Computed values

compound	system	method	remark	initial-state Ga 1s core-level binding energy shift relative to the Ga average in the defect-free film [eV]	initial-state Ga 1s core-level binding energy shift relative to the same atom in the defect-free structure [eV]
amorphous Ga-Zn mixed oxide with a molar Ga-to-Zn ratio of 2:1	Ga atom (bonded to 4 O; 2.66 Å from the defect) at an O vacancy with one H 2.0 Å away (charge -1; as H on metal; the missing O was bonded to 2 Ga and 2 Zn; the metals nearest to the vacant site are Ga at 1.5 Å, Zn at 1.6 Å, Ga at 2.0 Å, Zn at 2.7 Å and Zn at 2.8 Å)	r2SCAN	not checked against measurements; a learned potential made the glass; metals trap two of the electrons; without the cell's charged background, about 0.2 eV higher per unit of positive charge; with the core hole its sign may differ	-0.07	-0.07
amorphous In-Ga mixed oxide with a molar In-to-Ga ratio of 1:2	Ga atom (bonded to 4 O; 3.67 Å from the defect) at an O vacancy (charge 0; the missing O was bonded to 1 In and 2 Ga; nearest metals In at 1.6 Å, Ga at 1.7 Å, Ga at 2.4 Å, Ga at 3.2 Å and Ga at 3.7 Å)	r2SCAN	not checked against measurements; a learned potential made the glass; with the core hole its sign may differ	0.03	0.12
amorphous mixed oxide of indium, gallium and zinc in the atomic proportions 1:4:1	Ga atom (bonded to 5 O; 3.09 Å from the defect) at interstitial H (charge -1; as H on metal; nearest metals In at 1.8 Å, In at 3.0 Å, Ga at 3.1 Å, Ga at 3.2 Å and Ga at 3.2 Å)	r2SCAN	not checked against measurements; a learned potential made the glass; usually not the lowest form at this charge; includes a lasting rearrangement of the glass; without the cell's charged background, about 0.2 eV higher per unit of positive charge; with the core hole its sign may differ	0.06	0.28